Computed values

r2SCAN meta-GGA run on CuMg5O6 (No. 12), at 300 K finished: median free path of the heat carriers = 52 nm, median heat-carrier speed = 5.2 km s⁻¹, median τph (heat carriers) = 9.8 ps